compound & symmetry & functional & remark & electron effective mass [m_e] \\
\hline
Ba1 O3 P1 & R3m & DFT-r2SCAN & - & 1.41 \\
Li1 Lu1 S1 Te1 & P3m1 & DFT-PBEsol & - & 0.67 \\
H2 K2 S1 & C2/c & DFT-r2SCAN & - & 0.76 \\
AgRb2GaF6 & P-3m1 & DFT (LDA) & - & 0.60 \\
ordered LiAlSe₀.₅Te₁.₅ & C2 & TASK & - & 0.39 \\
Ga1 N7 Sc6 & R3̄ & EV93 & - & 0.31 \\
BaSrCaAs2 & Cmc21 & DFT-PBEsol & - & 0.35 \\
Bi1 F1 Na2 Sr1 & P4/mmm & DFT-r2SCAN & - & 0.12 \\
CsNa2CuO2 & I4/mmm & TASK & - & 0.68 \\
La1 Nb1 O6 Sr2 & C2/m & DFT-r2SCAN & doubtful & 0.94 \\
Bi1 Br6 Mg1 Tl1 & P312 & DFT-r2SCAN & - & 1.01 \\
In2 N5 Sc2 Y1 & R3̄m & AM05 & - & 0.34 \\
Cl4 F2 Fr1 Ru1 & P1̄ & DFT-PBEsol & not the ground state; doubtful: the gap is so narrow that the bands may be inverted & 0.87 \\
Ag1 I4 In1 & I4̄ & DFT-PBEsol & - & 0.36 \\
Ag2 Al1 Se6 Sr2 Y1 & Cm & DFT-PBEsol & - & 0.42 \\
Cu2ZnSiS2Se2 & Fmm2 & LDA (VWN) & - & 0.13 \\